Calculated properties

clean Ni(100) surface after uptake of 8.3 N atoms/nm², reaction NH3(g) → N(surface) + 3/2 H2(g), 0.96 nm² cell | r²SCAN+rVV10 (remark: this method missed its lab check; its electronic state is in doubt) | mean reaction energy between zero coverage and this coverage -0.03 eV
hydroxylated monoclinic HfO2(001), with 7.6 bridging OH per nm², after replacing 5.7 OH per nm² by F, reaction OH(surface) + HF(g) → F(surface) + H2O(g), 1.05 nm² cell | HSE06//r²SCAN+rVV10 (remark: not checked against measurements) | mean reaction energy between zero coverage and this coverage -0.41 eV | incremental reaction energy, averaged from 3.8 per nm² up to this coverage -0.30 eV
clean Al(111) surface after uptake of 14.5 O atoms/nm², reaction 1/2 O2(g) → O(surface), 0.83 nm² cell | RPBE//r²SCAN+rVV10 (remark: r2SCAN+rVV10 missed its lab check) | mean reaction energy between zero coverage and this coverage -4.26 eV | incremental reaction energy, averaged from 10.9 per nm² up to this coverage -4.49 eV
(10-10) surface of wurtzite ZnO with 1.5 HBr per nm² adsorbed on the bare surface, reaction HBr(g) → HBr(surface, split or whole), 1.34 nm² cell | RPBE//r²SCAN+rVV10 (remark: not checked against measurements) | mean reaction energy between zero coverage and this coverage -1.93 eV | incremental reaction energy, averaged from 0.7 per nm² up to this coverage -2.05 eV
initially bare Si0.5Ge0.5(100), with buckled dimers (p(2×2)), after adsorbing 6.5 F per nm², reaction 1/2 F2(g) → F(surface), 1.23 nm² cell | HSE06//r²SCAN+rVV10 (remark: r2SCAN+rVV10 missed its lab check on metals; a rebuilt layer, which a real surface needn't reach; one random arrangement of the alloy) | mean reaction energy between zero coverage and this coverage -4.39 eV | incremental reaction energy, averaged from 4.9 per nm² up to this coverage -4.44 eV
GaN(0001) with 75% of the surface Ga atoms terminated by OH and 25% by H<sub>2</sub>O, after replacement of 1.0 OH/nm² with Br, reaction OH(surface) + 1/2 Br2(g) → Br(surface) + 1/2 O2(g) + 1/2 H2(g), 1.05 nm² cell | RPBE//r²SCAN+rVV10 (remark: not checked against measurements; the polar slab has an unscreened field; the starting surface has a lower form) | mean reaction energy between zero coverage and this coverage 1.38 eV
partially Cl-substituted Si(100)-(2×1):H (one H per dimer atom, 3.4 H nm⁻² exchanged for Cl), reaction H(surface) + 1/2 Cl2(g) → Cl(surface) + 1/2 H2(g), 1.18 nm² cell | RPBE//r²SCAN+rVV10 (remark: r2SCAN+rVV10 missed its lab check on metals) | mean reaction energy between zero coverage and this coverage -1.53 eV
initially bare rutile TiO2(110), after replacing 5.2 O per nm² by 2 F each, reaction O(surface) + 2 HF(g) → 2 F(surface) + H2O(g), 1.15 nm² cell | HSE06//r²SCAN+rVV10 (remark: not checked against measurements; sensitive to the slab's thickness) | mean reaction energy between zero coverage and this coverage -1.27 eV | incremental reaction energy, averaged from 3.5 per nm² up to this coverage -0.84 eV
initially bare TiN(100), after adsorbing 11.2 O per nm², reaction 1/2 O2(g) → O(surface), 0.71 nm² cell | rev-vdW-DF2//r²SCAN+rVV10 (remark: not checked against measurements; a rebuilt layer, which a real surface needn't reach; the slab may be too thin) | mean reaction energy between zero coverage and this coverage -3.03 eV | incremental reaction energy, averaged from 8.4 per nm² up to this coverage -2.73 eV
clean Pt(110) surface after uptake of 13.8 Cl atoms/nm², reaction HCl(g) → Cl(surface) + 1/2 H2(g), 0.87 nm² cell | rev-vdW-DF2//r²SCAN+rVV10 (remark: r2SCAN+rVV10 missed its lab check; a rebuilt layer, which a real surface needn't reach; its electronic state is in doubt; r2SCAN+rVV10's magnetism here may be an artefact) | mean reaction energy between zero coverage and this coverage -0.39 eV
initially bare C-type (bixbyite) In<sub>2</sub>O<sub>3</sub>(111) after HBr adsorption to a surface coverage of 5.1 per square nanometer, reaction HBr(g) → HBr(surface, split or whole), 1.78 nm² cell | RPBE//r²SCAN+rVV10 (remark: not checked against measurements; a rebuilt layer, which a real surface needn't reach) | mean reaction energy between zero coverage and this coverage -1.24 eV | incremental reaction energy, averaged from 3.4 per nm² up to this coverage -0.88 eV
initially bare AlN(10-10), after replacing 1.1 N per nm² by 3 F each, reaction N(surface) + 3 HF(g) → 3 F(surface) + NH3(g), 0.93 nm² cell | RPBE//r²SCAN+rVV10 (remark: not checked against measurements) | mean reaction energy between zero coverage and this coverage -6.22 eV